r2SCAN meta-GGA predicts that MgInAlTe₄ (I-4) has a density of 4.67 g/cc, an E_compound − E_competing phases of -1 meV/atom and a cohesive energy Ec of 3.08 eV/atom.
r2SCAN with independent particles and HSE06's gap, at 532 nm gives olivine-type Mg₂SnSe₄ (gap: HSE06, wavelength: 532, thickness: 500) a n at 532 nm (for ħω < direct Eg) of 2.84 and a birefringence Δn at 532 nm for a photon energy below the direct gap of 0.220.
MPB, on r2SCAN+rVV10 with the gap of HSE06 gives K₂CN₂ (C2/m) a shortest anomalous-dispersion wavelength λ_min of a waveguide of 761 nm.
r2SCAN meta-GGA gives Ni₅B₃ (I4/mcm) a net transport spin polarization along the majority-spin direction of 0.00 %, a minimum plasma frequency over all directions of 2.80 eV, a highest Drude plasma frequency along any direction of 3.79 eV, a resistivity–mean free path product of 12.7 10⁻¹⁶ Ω m², a ρλ along the best axis of 11.0 10⁻¹⁶ Ω m² and a resistivity × electron MFP, worst axis of 18.5 10⁻¹⁶ Ω m².
r2SCAN meta-GGA gives Zr3SiO (Cmcm) a λ⟨ω²⟩ (r2SCAN, with any SOC correction) of 263 meV² and an ω_log (r2SCAN, with any SOC correction) of 23.8 meV.
r2SCAN+rVV10 gives LiPrIn₂ (Fm-3m) a volume of 25 Å³/atom.
Boltzmann equation in the hybrid HSE06 gives CaSi₂O₅ (Pbam) a relative coherence contribution to the lattice thermal conductivity at room temperature (HSE06) of 4.90 %, a lattice thermal conductivity anisotropy ratio κ_max/κ_min at room temperature (BTE, HSE06) of 1.60, a phonon thermal conductivity κph in the direction where it is lowest, from the Boltzmann equation with HSE06 at room temperature of 11.96 W/m·K, a HSE06 average phonon linewidth-to-frequency ratio at room temperature of 1.0 % and a HSE06-BTE ⟨κl⟩ at room temperature of 15.27 W/m·K.
DFT (PBEsol) predicts that half-Heusler MgCuBi (F-43m) has a volume of 21 Å³/atom.
r2SCAN+U predicts that MnIn2F6 (P-1) has a volume of 14 Å³/atom.
r2SCAN+rVV10 gives cuprostibite (Cu₂Sb) a K0 of 108 GPa.
RPBE gives ScBC (P6₃/mmc) (compare: mixture) a V0 (RPBE) of 9.15 Å³/atom and a RPBE enthalpy of formation ΔHf at 0 K of -0.532 eV/atom.
r2SCAN meta-GGA gives antiperovskite Sc3InN (Pm-3m) a density of 4.94 g/cc, an E_compound − E_competing phases of -113 meV/atom and a Fermi-level density of states of 0.47 per eV per atom.
QSGW with the vertex gives RuAsTe (P21/c) a vertex-corrected QSGW band gap of 1.29 eV and a minimum direct band gap from QSGW with vertex corrections of 1.56 eV.
r2SCAN meta-GGA predicts that Ca₂Rh₃Si₅ (C2/c) has a volume of 16 Å³/atom.
r2SCAN meta-GGA gives Lu₂UO₆ (P2/c) a K0 of 163 GPa.
r2SCAN meta-GGA predicts that a (111)-oriented K₂LiBO₃ surface (C2) has a surface energy γ of 0.5 J m-2.
r2SCAN meta-GGA gives Ag₂CuAsSe₄ (I-4) (remark: only rough, in a semimetal) a plasma frequency anisotropy ωp,mid/ωp,max along the principal axes of 0.68.
r2SCAN, with a whole hole gives LaZn₂PN₄ (I-42m) (element: N, hole: whole) a position of the first maximum in the first derivative of the full-core-hole N K-edge XAS spectrum of 398.5 eV, a full-core-hole first-peak position in N 1s XAS of 399.1 eV, a N K-edge XANES first-peak cross section (full core hole) of 1.211 Mb and a N K-edge XANES main peak position with a full core hole of 403.3 eV.
Boltzmann equation in PET-MAD, on a structure that the potential relaxed and DFT didn't, with Cd's mass set to 65.4 gives ordered Cd₀.₂Zn₀.₈Te (I-4) (temperature: 300, mass of: Cd, mass: 65.4) an average κL at room temperature (MLIP, BTE, one element's mass modified) of 15.76 W/m·K, a largest principal value of the MLIP-BTE lattice thermal conductivity tensor at room temperature after mass substitution on one element of 16.21 W/m·K, a smallest eigenvalue of κ_lat (MLIP, phonon BTE, T = 300 K, one element's mass altered) of 14.85 W/m·K, a MLIP-BTE phonon thermal conductivity anisotropy factor (highest/lowest direction) at room temperature with one element's atomic mass modified of 1.09, an isotopically pure κ_lat at room temperature (orientational average, phonon BTE, machine-learned force field, mass substitution on one element) of 16.23 W/m·K and a mean frequency-normalised phonon broadening at room temperature from Boltzmann transport using an ML force field with one element's atomic mass artificially changed of 1.05 %.
r2SCAN+rVV10 predicts that ordered CdTe₀.₂₅Se₀.₂₅S₀.₅ (I-4) has a net spin moment of 0.0 μB/atom.
r2SCAN+rVV10 gives GaSi₂O₆ (P-1) a net spin moment of 0.0 μB/atom.
r2SCAN meta-GGA predicts that YHf₂Ru₃ (P-3m1) has a theoretical energy gap of 0.0 eV.
r2SCAN, from the optical spectrum gives Zr₂FeGe₂ (C2/m) a Drude plasma frequency of 2.01 eV.
MPB, on r2SCAN with the gap of HSE06 predicts that Sr₆Nb₂O₁₁ (P1) has a shortest anomalous-dispersion wavelength λ_min of a waveguide of 642 nm.
DFT (PBEsol) gives TiNb₄Mo₃ (P4/mmm) a ρel-ph (T = 300 K, lowest-resistivity direction) of 13.49 μΩ-cm, a maximum-to-minimum directional resistivity ratio of 1.84, a ρph(77 K) from Ziman's resistivity formula of 2.24 μΩ-cm, a phonon-limited temperature coefficient of resistivity α (300 K) of 0.368 % per K, an electron mean free time in the Drude model at room temperature of 6.9 fs and a PBEsol plasma energy of 6.67 eV.
r2SCAN+rVV10 gives Co₂ZnSn (Fm-3m) a density of 9.57 g/cc, an E_compound − E_competing phases of 87 meV/atom, a cohesive energy Ec of 3.72 eV/atom and a Fermi-level density of states of 0.39 per eV per atom.
HSE06 hybrid DFT gives MgBe₂Se₃ (Cmc2₁) a theoretical energy gap of 4.4 eV.
r2SCAN+rVV10 predicts that the (201) surface of Sb2TeS2 (C2/m) has a surface energy γ of 0.2 J m-2.
r2SCAN meta-GGA predicts that Zr₂GeTe (P6₃/mmc) has a density of 6.71 g/cc, an E_compound − E_competing phases of 214 meV/atom, a cohesive energy Ec of 5.16 eV/atom and a Fermi-level density of states of 0.55 per eV per atom.
r2SCAN meta-GGA gives YAuIn₂ (I4/mmm) a G of 33 GPa and a modulus of elasticity of 86 GPa.
r2SCAN meta-GGA predicts that the (211) surface of B2 TiAl (Pm-3m) has a work function Φ of 3.8 eV.
r2SCAN+rVV10 predicts that CdAl₄Sb₄S (Cm) has an E_f of -0.4 eV/atom.